Simulation summary

At the HSE12s level, a (100)-oriented surface of PdAu3In2 [C2/m, #12] (12.0 Å film) shows a density of states within about 0.2 eV of the Fermi level of 0.248 states/eV per atom.
At the r2SCAN+SOC level, a (100)-oriented surface of BaAgSi [Immm, #71] (4.5 Å film) (remark: doubtful) shows a density of states within about 0.2 eV of the Fermi level of 0.546 states/eV per atom.
At the r2SCAN level, Zr2PtNi2 [P4/mbm, #127] shows a density of states within about 0.2 eV of the Fermi level of 0.671 states/eV per atom.
At the HSE06 level, a (101)-oriented surface of Ta4IrCo [P4/mcc, #124] (3.9 Å film) shows a density of states within about 0.2 eV of the Fermi level of 0.862 states/eV per atom.
According to LDA, a (11-20)-oriented surface of ScInAl [P-6m2, #187] (13.9 Å film) has a density of states within about 0.2 eV of the Fermi level of 0.550 states/eV per atom.
At the PBEsol level, Cs2BiF6 [Fm-3m, #225] (remark: doubtful: the average over energy may be far from the value at the Fermi level itself, and can even change the other way) shows a density of states within about 0.2 eV of the Fermi level of 0.543 states/eV per atom.
According to r2SCAN, MgAg3 [P63/mmc] has a density of states within about 0.2 eV of the Fermi level of 0.253 states/eV per atom.
According to HSE06, a (101)-oriented surface of Fe4Rh5Cu [P4/mmm, #123] (8.8 Å film) has a density of states within about 0.2 eV of the Fermi level of 0.196 states/eV per atom, a spin polarisation near the Fermi level of -2.41 % and a largest spin moment on one atom of 3.705 μB.
According to HSE06, a (001)-oriented surface of CrAl12 [Im-3, #204] (7.5 Å film) has a density of states within about 0.2 eV of the Fermi level of 0.316 states/eV per atom and a largest spin moment on one atom of 3.132 μB.
At the AM05 level, Fe2Co2Ni [R3m] shows a density of states within about 0.2 eV of the Fermi level of 1.151 states/eV per atom, a spin polarisation near the Fermi level of -62.21 % and a largest spin moment on one atom of 2.462 μB.
According to PBEsol, CaRhGa3 [I4mm] has a density of states within about 0.2 eV of the Fermi level of 0.502 states/eV per atom, a shear modulus (Hill average) of 24.24 GPa, a Young's modulus (Hill average) of 65.93 GPa, an elastic constant C11 of 101.8 GPa, an elastic constant C12 of 49.09 GPa and an elastic constant C13 of 74.32 GPa.
According to PBEsol, a (010)-oriented surface of PtNiCu3 [Imm2, #44] (3.5 Å film) has a density of states within about 0.2 eV of the Fermi level of 1.105 states/eV per atom, a spin polarisation near the Fermi level of -44.94 % and a largest spin moment on one atom of 0.442 μB.
At the PBEsol level, a (100)-oriented surface of PtAu3 [I4/mmm, #139] (10.3 Å film) (remark: doubtful) shows a density of states within about 0.2 eV of the Fermi level of 0.364 states/eV per atom.
At the LDA+SOC level, a (111)-oriented surface of L12 UIr3 (11.6 Å film) shows a density of states within about 0.2 eV of the Fermi level of 1.118 states/eV per atom.
According to OFR2, IrPdSi2 [Pmc21, #26] has a density of states within about 0.2 eV of the Fermi level of 0.209 states/eV per atom.
At the r2SCAN+SOC level, a (101)-oriented surface of BaMgAu [P4/nmm, #129] (11.9 Å film) shows a density of states within about 0.2 eV of the Fermi level of 0.731 states/eV per atom.
According to vdW-DF2, a (001)-oriented surface of Zr6N2O [Pnnm, #58] (14.6 Å film) has a density of states within about 0.2 eV of the Fermi level of 0.705 states/eV per atom.
According to r2SCAN+rVV10, a (10-10)-oriented surface of MgCu3Ga2 [P63/mmc, #194] (3.6 Å film) (remark: doubtful) has a density of states within about 0.2 eV of the Fermi level of 0.365 states/eV per atom.
According to HSE06, LaScP [I4/mmm, #139] has a density of states within about 0.2 eV of the Fermi level of 0.867 states/eV per atom.
At the HSE06 level, a (101)-oriented surface of Zr5Mo [P4/mmm, #123] (9.5 Å film) shows a density of states within about 0.2 eV of the Fermi level of 1.055 states/eV per atom.
At the HSE06 level, a thin (100)-oriented layer of CaInN (about 11 Å thick (on the ordered crystal's own axes), with Tl for the outermost In) shows a density of states within about 0.2 eV of the Fermi level of 0.128 states/eV per atom.
At the PBEsol level, a (11-20)-oriented surface of BaGa5 [P6/mmm, #191] (9.1 Å film) (remark: doubtful) shows a density of states within about 0.2 eV of the Fermi level of 0.471 states/eV per atom.
At the BEEF-vdW level, a (001)-oriented surface of MgIn8 [I4/mmm, #139] (7.3 Å film) (remark: doubtful) shows a density of states within about 0.2 eV of the Fermi level of 0.247 states/eV per atom.
According to vdW-DF-cx, Au3Bi5Sb [P31m, #157] has a density of states within about 0.2 eV of the Fermi level of 0.460 states/eV per atom.
At the HISS level, a (101)-oriented surface of PdNiSn4 [P4/mmm, #123] (3.7 Å film) (remark: doubtful) shows a density of states within about 0.2 eV of the Fermi level of 0.497 states/eV per atom.
According to HSE06, a (001)-oriented surface of FePd3Au [C2/c, #15] (6.7 Å film) has a density of states within about 0.2 eV of the Fermi level of 0.276 states/eV per atom, a spin polarisation near the Fermi level of -12.29 % and a largest spin moment on one atom of 3.654 μB.
At the r2SCAN level, the (010) surface of Ta3Mo [P21/m] (4.6 Å film) shows a density of states within about 0.2 eV of the Fermi level of 1.179 states/eV per atom.
According to HSE06, a thin (110)-oriented layer of HfPd2In (about 10 Å thick, with Sn for the outermost In) has a density of states within about 0.2 eV of the Fermi level of 0.388 states/eV per atom.
At the r2SCAN level, the (001) surface of TaCuGe [Pnma] (3.7 Å film) shows a density of states within about 0.2 eV of the Fermi level of 0.661 states/eV per atom.
At the r2SCAN+rVV10 level, a (11-20)-oriented surface of CrRu3 [P-6m2, #187] (5.3 Å film) shows a density of states within about 0.2 eV of the Fermi level of 1.058 states/eV per atom.
According to r2SCAN, a (101)-oriented surface of Ti2RuNi2Al5 [P4/mmm, #123] (8.6 Å film) has a density of states within about 0.2 eV of the Fermi level of 0.705 states/eV per atom.
According to r2SCAN, a (110)-oriented surface of Nb3Cu2 [I4/mmm, #139] (9.2 Å film) has a density of states within about 0.2 eV of the Fermi level of 0.747 states/eV per atom.